DFT results

With r2SCAN-D4//PBE0-D3(BJ), we obtain for gaseous Co(dmamp)2 (dmamp: 1-dimethylamino-2-methyl-2-propoxo) an energy of the quartet relative to the doublet of 44.3 kJ/mol.